[DFT-r2SCAN] (110)-oriented Mo₅TaV₄ surface (P4/mmm, #123), film 8.7 angstroms in thickness (remark: doubtful): density of states within about 0.2 eV of the Fermi level = 0.819 states/eV per atom
[DFT-r2SCAN] (101)-oriented CGa₂V₆ surface (I4/mmm, #139), film 4.4 angstroms in thickness: density of states within about 0.2 eV of the Fermi level = 1.227 states/eV per atom